DFT results

Cs1 Hf3 N5 Sc1 (001) surface in P2/m, no. 10; r²SCAN+rVV10; surface energy σ 0.04 J/m^2
Cu2 In1 Ni1 (001) surface in Pmmn, no. 59, slab: large; RPBE; Ead of H using RPBE -0.19 eV; Ead of S using RPBE -1.13 eV; ΔE_H* − ΔE_S* (RPBE) 0.93 eV
Ba6WH6O6 in R-3, (0001) surface, against: Si; band alignment (HSE06, as a correction to r²SCAN+rVV10); ΔEc relative to Si (HSE06, lowest-energy surface) 2.25 eV; HSE06 hole injection barrier from silicon at the most stable surface -0.24 eV; lower of the electron and hole barrier heights from silicon calculated with HSE06 -0.24 eV
B20 ReSi; r2SCAN; mass density 13.14 g/cm3; energy above the convex hull of competing phases 53 meV atom⁻¹; E_coh per atom 6.31 eV per atom; DOS(EF) 0.62 per eV per atom [experiment: density 13.1 g/cm³ (FeSi type (B20), X-ray)]
Al16 Br11 I13 P8 in P1, no. 1; HSE06; computed minimum direct energy gap 2.81 eV
B1 P1 Si2 in I-42d, no. 122; DD-RSH-CAM; computed excess of the smallest direct bandgap over the fundamental bandgap at the DD-RSH-CAM level 0.00 eV
Ba3Ge4Te in I4/mcm; r²SCAN+rVV10; average volume per atom 33.1 Å^3/atom
Cd1 N6 Sn3 Zn2 in Pc, no. 7; r²SCAN+rVV10; mass density 6.74 g/cm3; energy above the convex hull of competing phases 36 meV atom⁻¹; E_coh per atom 3.73 eV per atom
ScAu2Ga in Amm2, (001) surface; RPBE (remark: on the first side of (001), next to Au, Ga and Sc); RPBE energy of H2 fragments coadsorbed on neighboring sites 0.24 eV
As1 Ga1 In1 Sb1 in Pna21, no. 33; HSE06; average volume per atom 28.5 Å^3/atom
Ir1 Rb8 Si45 in P-4m2, no. 115; r2SCAN; computed energy band gap 0.00 eV
O1 Zr4 in R-3, no. 148; r2SCAN; magnetic moment 0.00 μB per atom
Sr4SmAsS4 in I4/m; r²SCAN+rVV10; E_f -2.30 eV per atom
In1 Se1 in Pnnm, no. 58; evGW0; computed energy band gap 1.35 eV [experiment: In1 Se1 (phase not stated): band gap 1.25 eV]
Cs1 N1 O3 (10-14) surface in R-3c, no. 167; r²SCAN+rVV10; surface energy σ 0.04 J/m^2
Al7 Fe6 in R-3m, no. 166; r2SCAN; highest magnetic moment on any atom 2.48 μB; μ0M 0.00 T; absolute value of the spin polarization at EF 0.00 %; lowest energy among non-FM spin configurations, referenced to FM -35 meV per magnetic atom
Ge1 Pt31 S32 in Cm, no. 8; r²SCANh; computed energy band gap 0.84 eV
Bi1 Ga24 In8 P31 in P1, no. 1; r²SCANh; computed energy band gap 2.10 eV
Cu1 Ga4 V2 (201) surface in P4/mbm, no. 127; r2SCAN; E_vac − EF 4.27 eV
Be2 Co3 U1 in P6/mmm, no. 191, C at an interstitial site; r2SCAN; binding energy of a single interstitial C atom -1.15 eV; ΔV on adding one C atom 9.5 Å³; change in total cell magnetisation on addition of one carbon atom -0.32 μB
Cu2 O12 Ti5 in P21/c, no. 14; r²SCAN+U; average volume per atom 10.3 Å^3/atom
B1 Hf3 Si3 Ta2 in P63/mcm, no. 193; r2SCAN; E_f -0.84 eV per atom
Cs1 Cu1 S3 Sn1 in P4/mcc, no. 124, Ni substitutional on Cu; r²SCAN, against HSE06's band edges; depth of the donor charge transition level from the CBM 1.62 eV; energy of the defect's acceptor level (E_VBM = 0) 2.28 eV; deepest defect level measured from the nearest band edge 1.01 eV; acceptor PL peak energy 1.28 eV; classical barrier for nonradiative carrier capture 1.22 eV
rock-salt HfC in Fm-3m, no spin; r2SCAN; mass density 12.66 g/cm3; E_coh per atom 8.07 eV per atom; DOS(EF) 0.115 per eV per atom [experiment: HfC (B1, Fm-3m): cohesive energy 1510 kJ/mol; HfC (Fm-3m): density 12.7 g/cm³ (ceramic, 298 K)]
Y3SbTe6 in C2/m; r²SCAN+rVV10; shear elastic modulus 23 GPa; E-modulus 56 GPa
MgHfIr2 in Fm-3m, (331) surface; r2SCAN; surface energy σ 2.50 J/m^2
pyrophanite (MnTiO3) in R-3, no. 148; r²SCAN+U; overpotential for the oxygen evolution reaction (OER) 0.53 V; free energy change from *OH to *O 1.76 eV; ΔG(*OH) 0.87 eV
C6 Nb1 Ti5 in C2/m, no. 12; RPBE; Ead of H using RPBE -0.26 eV
Nb1 O2 in P21/c, no. 14; HSE06; computed energy band gap 1.18 eV [experiment: Nb1 O2 (I41/a): band gap 0.88 eV]
B4 Cs1 N1 O2 Sc4 in R3m, no. 160; r2SCAN; shear elastic modulus 103 GPa; E-modulus 252 GPa
S23 Zn24 in Cm, no. 8; r2SCAN; mass density 4.18 g/cm3; energy above the convex hull of competing phases 43 meV atom⁻¹; E_coh per atom 3.11 eV per atom
Co1 Si1 Yb1 in Pnma, no. 62; r2SCAN; mass density 8.91 g/cm3; energy above the convex hull of competing phases 59 meV atom⁻¹; E_coh per atom 4.34 eV per atom; DOS(EF) 1.31 per eV per atom